gas-phase reaction Sc(Me-amd)Cp2 → Sc(CH3NC(CH2)NCH3)Cp + CpH, Me-amd: N,N'-dimethylacetamidinate
functional: transition-state theory on PBE0-D3(BJ) with Lindemann falloff
remark: the same calculation in ωB97M-V missed its lab check on main-group rates; the saddle lies below the separated products
log10 of the rate constant in s⁻¹ (300 °C, in 100 Pa of N2): -8.7

NiAl (Pm-3m), Ni randomly substituted for Al, 11.8 per 100 lattice sites, or 24% of the Al sites, atoms at rest, averaged over directions
functional: LDA + Kubo-Greenwood on PBEsol geometries
remark: not checked against measurements; a cell changed shape, which a film might not allow
residual resistivity: 34.2 μΩ cm
residual resistivity per defect concentration: 2.9 μΩ cm per % of sites

the gas-phase protolysis Pt(MeCp)(CH3)3 + HN(CH3)2 → Pt(N(CH3)2)(MeCp)(CH3)2 + CH4
functional: PW6B95-D3(BJ)//ωB97X-D3(BJ)
remark: the same calculation in ωB97M-V missed its lab check on activation energies
activation enthalpy at 298 K (from separated reactants, singlet path): 184.8 kJ/mol

2L α-In2Se3 (AcBbA/BcCaB, tetrahedral sides inward), under a vertical pressure of 1 GPa, sites lettered from the bottom, anions in capitals
functional: rev-vdW-DF2 with spin-orbit coupling
remark: not checked against measurements; a layer's own planes slip at some shifts, so it may keep its form only by symmetry
mean electrostatic potential at the upper layer's atoms minus the lower's: -14.5 mV